First-principles data

## Bi6WO12 in R-3, No. 148
r2SCAN+rVV10 results
mean phonon frequency (Bi): 108 cm-1
mean phonon frequency (W): 181 cm-1
mean phonon frequency (O): 362 cm-1

## Lu2MnS4 in Fd-3m
r2SCAN meta-GGA results
mean phonon frequency (Lu): 104 cm-1
mean phonon frequency (Mn): 156 cm-1
mean phonon frequency (S): 241 cm-1

## Cs3Tb2Br9 in R-3c, No. 167
r2SCAN+rVV10 results
mean phonon frequency (Cs): 45 cm-1
mean phonon frequency (Tb): 112 cm-1
mean phonon frequency (Br): 94 cm-1

## InS in R-3m
r2SCAN+rVV10 results
mean phonon frequency (In): 119 cm-1
mean phonon frequency (S): 246 cm-1

## MgZnTi2O6 in R3
r2SCAN meta-GGA results
mean phonon frequency (Mg): 314 cm-1
mean phonon frequency (Zn): 166 cm-1
mean phonon frequency (Ti): 327 cm-1
mean phonon frequency (O): 448 cm-1

## HoHO in F-43m
r2SCAN meta-GGA results
mean phonon frequency (Ho): 139 cm-1
mean phonon frequency (O): 398 cm-1
mean phonon frequency (H): 1129 cm-1

## MgMnN2 in R-3m, No. 166
r2SCAN meta-GGA results
mean phonon frequency (Mg): 338 cm-1
mean phonon frequency (Mn): 285 cm-1
mean phonon frequency (N): 542 cm-1

## Ti3Se in Cmcm, No. 63
r2SCAN meta-GGA results
mean phonon frequency (Ti): 218 cm-1
mean phonon frequency (Se): 195 cm-1

## AlMoO3 in P2_1/m, No. 11
r2SCAN+U results
mean phonon frequency (Al): 444 cm-1
mean phonon frequency (Mo): 221 cm-1
mean phonon frequency (O): 488 cm-1

## MgGaCrS4 in Imma
r2SCAN meta-GGA results
mean phonon frequency (Mg): 266 cm-1
mean phonon frequency (Ga): 147 cm-1
mean phonon frequency (Cr): 234 cm-1
mean phonon frequency (S): 259 cm-1

## Pr(HCO2)3 in R3m
r2SCAN meta-GGA results
mean phonon frequency (Pr): 141 cm-1
mean phonon frequency (H): 1660 cm-1
mean phonon frequency (C): 912 cm-1
mean phonon frequency (O): 480 cm-1

## Sr2YPtO6 in P21/c
r2SCAN meta-GGA results
mean phonon frequency (Sr): 119 cm-1
mean phonon frequency (Y): 200 cm-1
mean phonon frequency (Pt): 206 cm-1
mean phonon frequency (O): 388 cm-1

## Sr2ZnRhO6 in P21/c
r2SCAN meta-GGA results
mean phonon frequency: 291 cm-1
Debye temperature of the mean phonon frequency: 559 K
widest phonon gap: 8 cm-1
zero point energy: 54.2 meV/atom
isochoric specific heat at 298 K: 0.469 J/(g K)

## La2FeGeO6 in P-1, No. 2
r2SCAN+U results
mean phonon frequency (La): 126 cm-1
mean phonon frequency (Fe): 224 cm-1
mean phonon frequency (Ge): 284 cm-1
mean phonon frequency (O): 397 cm-1

## barium thiosilicate (Ba2SiS4) in Pnma, No. 62
r2SCAN+rVV10 results
mean phonon frequency (Ba): 78 cm-1
mean phonon frequency (Si): 405 cm-1
mean phonon frequency (S): 221 cm-1

## Cu2CdSiSe3S in Cm, No. 8
r2SCAN meta-GGA results
mean phonon frequency (Cu): 113 cm-1
mean phonon frequency (Cd): 95 cm-1
mean phonon frequency (Si): 355 cm-1
mean phonon frequency (Se): 160 cm-1
mean phonon frequency (S): 272 cm-1